Rh [Fm-3m, no. 225], Ti-H pair (Ti on Rh's site and interstitial H), 108-site supercell by DFT-r2SCAN → distance between the titanium and hydrogen atoms in the most energetically favorable arrangement found 3.31 Å